First-principles data

r2SCAN+rVV10 run on YbNiBi (space group F-43m) finished: net magnetization = 0.00 μB per atom
r2SCAN run on PtPb (space group P63/mmc) finished: ρ = 14.89 g cm⁻³, energy above the convex hull of competing phases = -60 meV per atom, N(E_F) = 0.48 per eV per atom
r2SCAN run on Bi3CuZr5 (space group P63/mcm) finished: net magnetization = 0.00 μB per atom
r2SCAN run on BaO3Si (space group C2/c), neutral silicon vacancy finished: total magnetic moment difference (cell with one vacancy minus perfect cell) = 2 μ_B
r2SCAN+U run on Cd7Cu16NiO32 (space group I-4) finished: formation energy from the elements = -0.82 eV/atom
r2SCAN, against HSE06's band edges run on BaMo3O10 (space group P21/c), niobium on the molybdenum site finished: donor transition level below the conduction band minimum = 2.23 eV, trap depth of the deepest defect level, relative to the nearest band edge = 1.54 eV, dopant acceptor level above the VBM = 1.54 eV
r2SCAN+rVV10 run on Cu4MnSe4 (space group I-42m) finished: ρ = 6.05 g cm⁻³, energy above the convex hull of competing phases = 31 meV per atom, cohesive energy = 3.75 eV/atom, N(E_F) = 0.46 per eV per atom
HSE06 run on CdMgP4Sn2 (space group I-4) finished: formation energy from the elements = -0.28 eV/atom
r2SCAN run on BaAu3Ge (space group I4mm) finished: formation energy from the elements = -0.56 eV/atom
r2SCAN run on Li2SbF5 (space group Cm), (11-1) surface finished: surface energy per unit area = 0.39 J/m^2
r2SCAN+rVV10 run on MnNbSe5 (space group P21/m) finished: atomic volume = 22.0 Å3/atom
a fit to the RPA's screening (on r2SCAN's bands) run on CuInMgTe3 (space group Cm) finished: screening wavenumber = 1.13 Å⁻¹
r2SCAN run on As3Ca2Pd9 (space group C2/c), element: H finished: avg. E_bind per interstitial H atom = 0.15 eV, volume expansion upon H insertion = 2.0 %, number of H atoms inserted per formula unit = 2
r2SCAN run on MoO6V3 (space group R3) finished: net magnetization = 0.00 μB per atom
r2SCAN run on AuLaSi3Sr (space group Fmmm) finished: atomic volume = 23.0 Å3/atom
HSE06 run on CsS3YZn (space group Cmcm) finished: calculated min. direct gap = 3.72 eV
PBEsol run on perovskite CaMoO3 finished: average surface energy of the equilibrium crystal shape = 1.37 J/m^2, surface area fraction of the dominant form on the equilibrium crystal shape = 25 %, flatness of the minimum-surface-energy crystal shape = 1.01, degree of elongation of the equilibrium particle shape = 1.01, degree of sphericity of the equilibrium crystal habit = 0.96, ΔE_f (5 nm particle) = -2.333 eV/atom
r2SCAN run on MnSi6V2 (space group C222) finished: maximum local moment m_max = 1.18 μ_B, net magnetization = 0.10 T, Fermi-level spin polarization magnitude = 83 %, energy by which FM order is favored over the best competing order = 19 meV per magnetic atom
r2SCAN+rVV10 run on K2O3Zr (space group Pnma) finished: elastic shear modulus = 26 GPa, elastic modulus (E) = 67 GPa
r2SCAN run on MgNi (space group Pm-3m) finished: bulk modulus B_0 = 97 GPa
the study of a defect (r2SCAN+rVV10, against HSE06's band edges) run on AgCdCuSiTe4 (space group I-4), sodium on the cadmium site finished: E_form (mid-gap Fermi level, growth conditions favoring the defect) = 0.23 eV
r2SCAN+rVV10 run on CdCu2GeSSe3 (space group Cm), (11-2) facet finished: surface energy per unit area = 0.60 J/m^2
DD-r2SCANH with spin-orbit coupling run on O5Pb2Te (space group C2/c) finished: calculated energy band gap = 3.92 eV
r2SCAN run on Nb14S5 (space group Pnma), (100) facet (remark: on (100), next to Nb) finished: dissociation barrier of adsorbed H2O (r2SCAN) = 0.19 eV, E_ads(dissociated H2O, adjacent fragments, r2SCAN) = -3.38 eV, r2SCAN TS energy for H2O dissociation relative to the gas-phase molecule and clean surface = -0.696 eV
r2SCAN run on CSc5 (space group C2/m), (10-1) facet finished: surface energy per unit area = 1.19 J/m^2
r2SCAN run on Co3Mn2Th (space group P6/mmm), (30-31) facet finished: workfunction = 3.53 eV
HSE06 run on BaHInSn (space group P3m1) finished: calculated energy band gap = 0.84 eV
r2SCAN+rVV10 run on HfMoN (space group P4/nmm), (001) facet finished: workfunction = 3.02 eV
r2SCAN run on Ge2Ni4Zr (space group P42/mnm), (100) facet, no spin finished: surface energy per unit area = 2.07 J/m^2
r2SCAN run on O16PtZn15 (space group Cm) finished: ρ = 6.17 g cm⁻³, cohesive energy = 3.75 eV/atom
r2SCAN run on ZrVTc2 (space group Fm-3m), (210) surface finished: surface energy per unit area = 2.78 J/m^2
r2SCAN run on NiRh8 (space group I4/mmm) finished: atomic volume = 13.4 Å3/atom